Computed values

1. tetragonal Sc2Ni2Pt [P4/mbm]: r2SCAN field gradient Vzz (Sc) -1.99 ×10²¹ V/m², field gradient's asymmetry (Sc) 0.69, quadrupole coupling size (Sc) 10.6 MHz, highest NQR line (Sc) 2.16 MHz, field gradient Vzz (Ni) 6.51 ×10²¹ V/m², field gradient's asymmetry (Ni) 0.46
2. cubic NaPrTe2 [Fd-3m]: r2SCAN+rVV10 shifted to the HSE06 gap direct absorption at 589 nm 0.65 per μm, efficiency of an ideal solar cell 0.5 μm thick by direct absorption 17.0 %
3. V3Pd4 [P6/mmm]: r2SCAN mean Bader charge (V) 0.74 e, mean Bader charge (Pd) -0.56 e
4. monoclinic Rb3SnCl6 [P21/c]: r2SCAN+rVV10 band centre from the valence band top (filled shells, Cl 3p) -3.21 eV
5. tetragonal Ca2MgSn9 [P4/mmm]: r2SCAN plasma frequency 4.91 eV, rms Fermi velocity 8.34 ×10⁵ m/s, resistivity times mean free path 19.0 ×10⁻¹⁶ Ω m², lowest plasma frequency 4.88 eV, highest plasma frequency 4.96 eV, resistivity times mean free path along best axis 19.0 ×10⁻¹⁶ Ω m²
6. tetragonal ScMg4Cu5 [P4/mmm]: r2SCAN reflectance (450 nm) 67 %, reflectance (550 nm) 70 %, reflectance (633 nm) 72 %, reflectance (650 nm) 73 %
7. orthorhombic Sc2ZrZn5 [Amm2]: r2SCAN states at the Fermi level per eV per atom of its element (Sc 3d) 0.98, states at the Fermi level per eV per atom of its element (Zr 4d) 1.26, states at the Fermi level per eV per atom of its element (Zn 3d) 0.017
8. trigonal SrAl2Si2 [P-3m1]: r2SCAN nearest neighbours (Al–Si) 2.53 Å, nearest neighbours (Sr–Si) 3.18 Å